Calculated properties

| crystal | space group | theory | remark | formation enthalpy [eV atom⁻¹] | experimental value |
|---|---|---|---|---|---|
| SrIrIn4 | Pmma | DFT-LDA | - | -0.42 | - |
| HfZr2C3 | I4/mmm | MS-PBEl | doubtful: it includes the strain energy of another functional's geometry | -0.95 | - |
| TaRh2 | I41/amd | MACE-MPA-0 (machine-learned potential) | - | -0.58 | - |
| Zr3IrGa5 | P-62m | r²SCAN+SOC | doubtful: it includes the strain energy of another functional's geometry | -0.75 | - |
| Ge3Si3C2 | Pm | DFT (PBEsol) | - | 0.49 | - |
| Y3Ag2Al7 | R-3m | DFT (PBEsol) | - | -0.49 | - |
| HfPt2Cu | I4/mmm | HSE06 hybrid DFT | doubtful: it includes the strain energy of another functional's geometry | -1.00 | - |
| CsK3In6 | I4mm | PET-OMat-S (machine-learned potential) | - | -0.13 | - |
| Zr2Ir3In2 | R-3m | r2SCAN meta-GGA | - | -0.73 | - |
| MgSc2Au2 | P4/mbm | HSE06 hybrid DFT | doubtful: it includes the strain energy of another functional's geometry | -0.73 | - |
| Ba2Mn2CoNiP4 | C222 | DFT-LDA | - | -0.96 | - |
| VIr3 | P63/mmc | BLYP | doubtful: it includes the strain energy of another functional's geometry | -0.47 | - |
| strontium zirconate | Pmc2_1 | DFT-LDA | - | -3.67 | SrZrO3 (Pnma): formation enthalpy = -1767.3 kJ/mol (298 K) |
| Zn4PS2Cl | I4/mmm | OFR2 | doubtful: it includes the strain energy of another functional's geometry | -0.48 | - |
| PtSeTe | P-3m1 | DFT-LDA | doubtful: it includes the strain energy of another functional's geometry | -0.38 | - |
| YbPt2B | P6_222 | PET-OMat-S (machine-learned potential) | - | -0.99 | - |
| CoTeI | Pmmn | HSE06 hybrid DFT | doubtful: it includes the strain energy of another functional's geometry | -0.24 | - |
| V4CoRu3 | Im-3m | DFT (PBEsol) | - | -0.18 | - |
| TaV2 | P63/mmc | DFT (PBEsol) | - | -0.12 | - |
| Rb2LiCdF6 | Fm-3m | SevenNet-0 (machine-learned potential) | - | -2.35 | - |
| Mo2PtPd6 | C2/m | r2SCAN meta-GGA | - | -0.11 | - |
| Hf3NbPt4Ge4 | Pm | MACE-MPA-0 (machine-learned potential) | - | -0.83 | - |
| MoRh | P4/mmm | r2SCAN meta-GGA | - | -0.19 | - |
| Cu2Pd3O8 | Imm2 | DFT-LDA | doubtful: it includes the strain energy of another functional's geometry | -0.64 | - |